crystal; symmetry; case; theory; remark; overall reaction energy per atom removed [eV]
α-AlF₃(011̄2) with an added AlF₃ monomer; -; reaction Al* + 3 F* + 2 SiI4(g) → AlFI2(g) + 2 SiFI3(g) at the added Al atom (originally bonded to 5 F), 1.92 nm² surface cell; r²SCAN+rVV10; this method missed its lab check on which materials etch; 3.01
bare α-Al2O3(0001); -; reaction Al* + 3 HCl(g) + 2 NH3(g) → Al vacancy holding 3 H + AlCl3(NH3)2(g) at a top Al atom (originally bonded to 3 O), 1.37 nm² cell; r²SCAN+rVV10; not checked against measurements; -4.09
fluorinated m-HfO₂(1̄11), F areal density 18.3 × 10¹⁴ cm⁻²; -; reaction Hf* + 4 F* + 3 NH3(g) → Hf vacancy + HfF(NH2)3(g) + 3 HF(g) at a top Hf atom (originally bonded to already come out onto the surface, 6.3 Å from its site, and has 6 F), rebuilt surface, 1.31 nm² simulation cell; rev-vdW-DF2//r²SCAN+rVV10; "r2SCAN+rVV10 missed its lab check on which materials etch; the surface has many rebuilt forms, and lower ones may exist; the surface is metastable, as it has a lower form"; 5.79
β-ZrF₄ (100) surface; -; reaction Zr* + 4 F* + 3 HCOOH(g) → Zr vacancy + ZrF(HCOO)3(g) + 3 HF(g) at a top Zr atom (originally bonded to 6 F), 1.54 nm² surface cell; rev-vdW-DF2//r²SCAN+rVV10; r2SCAN+rVV10 missed its lab check on which materials etch; 3.29
ZnF₂ surface with (110) orientation; -; reaction Zn* + 2 F* + Si(CH3)3(OCH3)(g) → Zn vacancy + ZnF(OCH3)(g) + SiF(CH3)3(g) at a top Zn atom (originally bonded to 5 F), 1.65 nm² surface cell; rev-vdW-DF2//r²SCAN+rVV10; r2SCAN+rVV10 missed its lab check on which materials etch; 2.92
fivefold site on the (011̄2) surface of GaF₃; -; reaction Ga* + 3 F* + 2 NH3(g) → Ga vacancy + GaF3(NH3)2(g) at a top Ga atom (originally bonded to 5 F), 2.01 nm² surface cell; r²SCAN+rVV10; not checked against measurements; 2.01
InF3(01-12); -; reaction In* + 3 F* + 2 CH4(g) → In vacancy + InF(CH3)2(g) + 2 HF(g) at a top In atom (originally bonded to 6 F), 1.17 nm² cell; rev-vdW-DF2//r²SCAN+rVV10; r2SCAN+rVV10 missed its lab check on which materials etch; 5.50
solid NiCl₂; R-3m; etch reaction NiCl2(s) + HNMe2(g) → NiCl(NMe2)(g) + HCl(g); r²SCAN+rVV10; -; 3.28